Simulation summary

With the study of a defect in HSE06 (with r²SCAN+rVV10's lattice and size correction), we obtain for an aluminum-for-silicon substitution in ordered MgSn<sub>0.5</sub>Si<sub>0.5</sub>P<sub>2</sub> in I-4 a donor ionisation energy E<sub>C</sub> − E<sub>D</sub> calculated with HSE06 of 1.92 eV, a HSE06 defect acceptor level above the VBM of 0.41 eV and a deepest defect energy level above the VBM or below the CBM, whichever is closer (DFT-HSE06) of 0.41 eV.

With r²SCAN+rVV10, we obtain for a neutral molybdenum vacancy in hexagonal molybdenum ditelluride (Mo-rich limit) a ΔE<sub>f</sub> of 3.9 eV.

With r²SCANh, we obtain for Cs<sub>8</sub>Sn<sub>7</sub>PoI<sub>8</sub>O<sub>48</sub> in C2 a magnetization M of 0.0 Bohr magnetons per atom.

With r2SCAN meta-GGA, we obtain for CsNb<sub>3</sub>O<sub>6</sub> in R-3 a cell volume per atom of 17 Å³/atom.